When the reaction H$_{2}$O + [Si(OH)$_{3}$(SiH$_{2}$BH$_{3}$)]⁻ → Si(OH)$_{4}$ + [SiH$_{3}$(BH$_{3}$)]⁻ in aqueous solution (undissociated molecules at 1 mol/L in pure water, no explicit solvent) is calculated with r2SCAN-D4/SMD//B3LYP-D4 (remark: checked against only a few measurements), the ΔG$_{rxn}$ at 25 °C is -121.3 kJ mol⁻¹. We ran DLPNO-CCSD(T)/CBS//B3LYP-D4 plus ωB97M-V/SMD solvation on the reaction H$_{2}$O + Ti(OH)$_{3}$(NHTiF$_{3}$) → Ti(OH)$_{3}$(NH$_{2}$) + TiF$_{3}$(OH) in aqueous solution (undissociated molecules at 1 mol/L in pure water, no explicit solvent) (remark: checked against only a few measurements) and found that its ΔG$_{rxn}$ at 25 °C is -102.0 kJ mol⁻¹. We ran r2SCAN-D4/SMD//B3LYP-D4 on the aqueous reaction C2H8O2Si2 (SMILES C[Si]1(C)O[SiH2]O1) + H2O → Si(OH)(CH3)2(OSiH2OH) (undissociated molecules at 1 mol/L in pure water, no explicit solvent) (remark: checked against only a few measurements) and found that its ΔG$_{rxn}$ at 25 °C is -82.1 kJ mol⁻¹. We ran LC-ωPBE-D3(BJ)/SMD//B3LYP-D4 on the reaction CH$_{3}$C(O)OOH + SiH$_{2}$(NH$_{2}$)(SiH$_{3}$) → CH$_{3}$COOH + SiH$_{2}$(NH$_{2}$)(OSiH$_{3}$) in aqueous solution (undissociated molecules at 1 mol/L in pure water, no explicit solvent) (remark: checked against only a few measurements) and found that its ΔG$_{rxn}$ at 25 °C is -527.2 kJ mol⁻¹. When the reaction CH$_{3}$C(O)OOH + SiF$_{3}$(Ge(GeH$_{3}$)$_{3}$) → CH$_{3}$COOH + SiF$_{3}$(OGe(GeH$_{3}$)$_{3}$) in water (undissociated molecules at 1 mol/L in pure water, no explicit solvent) is calculated with LC-ωPBE-D3(BJ)/SMD//B3LYP-D4 (remark: checked against only a few measurements), the ΔG$_{rxn}$ at 25 °C is -445.3 kJ mol⁻¹. We ran r2SCAN-D4/SMD//B3LYP-D4 on the aqueous reaction SiF3(N(CH3)(SiH3)) + H3PO4 → SiH3(NHCH3) + SiF3(OP(O)(OH)2) (undissociated molecules at 1 mol/L in pure water, no explicit solvent) (remark: checked against only a few measurements) and found that its ΔG$_{rxn}$ at 25 °C is -14.1 kJ mol⁻¹. We ran DLPNO-CCSD(T)/CBS//B3LYP-D4 plus ωB97M-V/SMD solvation on the reaction H$_{2}$O + Se(GeH$_{3}$)(GeH$_{2}$OH) → SeH(GeH$_{3}$) + GeH$_{2}$(OH)$_{2}$ in aqueous solution (undissociated molecules at 1 mol/L in pure water, no explicit solvent) (remark: checked against only a few measurements) and found that its ΔG$_{rxn}$ at 25 °C is 19.9 kJ mol⁻¹. We ran PBE0-D3(BJ)/SMD//B3LYP-D4 on the aqueous-phase reaction H$_{2}$O$_{2}$ + Si(OH)(CH$_{3}$)$_{2}$(OSi(OH)$_{3}$) → Si(OH)(CH$_{3}$)$_{2}$(OOH) + Si(OH)$_{4}$ (undissociated molecules at 1 mol/L in pure water, no explicit solvent) (remark: checked against only a few measurements) and found that its ΔG$_{rxn}$ at 25 °C is 20.9 kJ mol⁻¹. When the aqueous reaction CH3C(O)OOH + Si(OH)3(Si(OH)3) → CH3COOH + Si(OH)3(OSi(OH)3) (undissociated molecules at 1 mol/L in pure water, no explicit solvent) is calculated with DLPNO-CCSD(T)/CBS//B3LYP-D4 plus ωB97M-V/SMD solvation (remark: checked against only a few measurements), the ΔG$_{rxn}$ at 25 °C is -601.7 kJ mol⁻¹. We ran DLPNO-CCSD(T)/CBS//B3LYP-D4 plus ωB97M-V/SMD solvation on the aqueous reaction H5FO9Si6 (SMILES F[Si]12O[SiH]3O[SiH]4O[SiH](O3)O[SiH](O[SiH](O4)O1)O2) + H2O → H7FO10Si6 (SMILES O[SiH]1O[SiH]2O[SiH](O1)O[SiH]1O[SiH](O2)O[Si](O)(F)O1) (undissociated molecules at 1 mol/L in pure water, no explicit solvent) (remark: checked against only a few measurements) and found that its ΔG$_{rxn}$ at 25 °C is 9.4 kJ mol⁻¹. When the aqueous reaction S(O)2(OH)(OOH) + SiH(SiH3)2(OSiH3) → H2SO4 + Si(OH)(SiH3)2(OSiH3) (undissociated molecules at 1 mol/L in pure water, no explicit solvent) is calculated with ωB97M-V/SMD//B3LYP-D4 (remark: checked against only a few measurements), the ΔG$_{rxn}$ at 25 °C is -453.3 kJ mol⁻¹ and the Δ$_{r}$E (electronic) is -460.2 kJ mol⁻¹. When the reaction SiHF$_{2}$(SiH$_{3}$) + S(O)$_{2}$(OH)(OOH) → SiHF$_{2}$(OSiH$_{3}$) + H$_{2}$SO$_{4}$ in aqueous solution (undissociated molecules at 1 mol/L in pure water, no explicit solvent) is calculated with PBE0-D3(BJ)/SMD//B3LYP-D4 (remark: checked against only a few measurements), the ΔG$_{rxn}$ at 25 °C is -548.7 kJ mol⁻¹. We ran LC-ωPBE-D3(BJ)/SMD//B3LYP-D4 on the aqueous reaction H14F2Si10 (SMILES F[Si]1(F)[SiH]2[SiH2][SiH]3[SiH2][SiH]([SiH2]2)[SiH2][SiH]1[SiH2]3) + HOCl → HCl + H14F2OSi10 (SMILES F[Si]1(F)O[SiH]2[SiH2][SiH]3[SiH2][SiH]([SiH2]2)[SiH2][SiH]1[SiH2]3) (undissociated molecules at 1 mol/L in pure water, no explicit solvent) (remark: checked against only a few measurements) and found that its ΔG$_{rxn}$ at 25 °C is -427.5 kJ mol⁻¹. We ran PBE0-D3(BJ)/SMD//B3LYP-D4 on the reaction SiF$_{3}$(Si(GeH$_{3}$)$_{3}$)(aq) + H$_{2}$O$_{2}$(aq) → SiF$_{3}$(OSi(GeH$_{3}$)$_{3}$)(aq) + H$_{2}$O(aq) (undissociated molecules at 1 mol/L in pure water, no explicit solvent) (remark: checked against only a few measurements) and found that its ΔG$_{rxn}$ at 25 °C is -476.2 kJ mol⁻¹. We ran ωB97M-V/C-PCM//B3LYP-D4 on the aqueous reaction HF + Sc(OH)2(OScCl2(H2O))(H2O) → ScFCl2(H2O) + Sc(OH)3(H2O) (undissociated molecules at 1 mol/L in pure water, no explicit solvent) (remark: checked against only a few measurements) and found that its ΔG$_{rxn}$ at 25 °C is -9.8 kJ mol⁻¹. We ran LC-ωPBE-D3(BJ)/SMD//B3LYP-D4 on the reaction S(O)$_{2}$(OH)(OOH) + Si$_{2}$H$_{6}$ → H$_{2}$SO$_{4}$ + SiH$_{2}$(OH)(SiH$_{3}$) in aqueous solution (undissociated molecules at 1 mol/L in pure water, no explicit solvent) (remark: checked against only a few measurements) and found that its ΔG$_{rxn}$ at 25 °C is -432.3 kJ mol⁻¹.